[r²SCAN+SOC] Ta3B2 in P4/mbm, Te substituting for B, 1 in 12: electronic DOS in a window of about ±0.4 eV centered on the Fermi energy = 0.247 states/eV per atom
[r²SCAN+SOC] tetragonal Nb₂Ta₃ in I4/mmm, No. 139, neutral antisite Nb on the Ta sublattice (Nb_Ta) (next to 8 Nb), 25-atom cell: electronic DOS in a window of about ±0.4 eV centered on the Fermi energy = 1.331 states/eV per atom
[TASK] tetragonal In₄ZrSc₅ in P4/mmm, No. 123: electronic DOS in a window of about ±0.4 eV centered on the Fermi energy = 0.698 states/eV per atom
[r2SCAN meta-GGA] monoclinic TaSi₇C₈ in Cm, No. 8, neutral antisite Si on the C sublattice (Si_C) (site 2 of 8), 32-atom cell: electronic DOS in a window of about ±0.4 eV centered on the Fermi energy = 0.096 states/eV per atom